First-principles data

| compound | symmetry | case | theory | n at 589 nm (HSE06, for ħω < direct Eg) | refractive-index anisotropy Δn at 589 nm from the HSE06 electronic structure (when below the direct energy gap) |
|---|---|---|---|---|---|
| ZnAl2GeN4 | I-42m | wavelength: 589 | HSE06 with independent particles, at 589 nm | 2.14 | 0.008 |
| BaSrNiWO6 | F-43m | wavelength: 589 | HSE06 with independent particles, at 589 nm | 2.16 | 0.000 |